Simulation summary

Crystal	Space group	System	Method	Result
Ag4SnSiS2Te4	Cm	+2.4% uniaxial strain along [010]	r2SCAN	energy difference ΔE with respect to the unstrained lattice 1.408 meV atom⁻¹; uniaxial stress σ (positive in tension) 0.665 GPa
IrO₂ (iridium dioxide)	Pa3̄	(001) biaxial strain, ε_∥ = +3%, ε_⊥ = 0	PET-OMat-S (machine-learned potential)	energy difference ΔE with respect to the unstrained lattice 33.59 meV atom⁻¹; mean in-plane stress (negative in compression) 16.97 GPa